First-principles data

[TASK on r2SCAN geometries] 3C-SiC:Pb (F-43m, [Pb] = 3.0×10²¹ cm⁻³, 6.25% of C sites), neutral dopants on a regular lattice, r2SCAN cell of the dopant-free crystal, SOC off (remark: not checked against measurements; the doped cell is a semimetal; the valence band edge is ill-defined): theoretical mean energy of the Pb p level in the gap above the valence band edge = 0.92 eV, theoretical onset of the Pb p impurity band in the band gap, measured from the valence band top = 0.42 eV, theoretical E_top − E_VBM of the Pb p level in the gap = 1.40 eV, occupation of the in-gap Pb p state = 100 %, Pb-projected weight of the Pb p-derived gap state = 33 %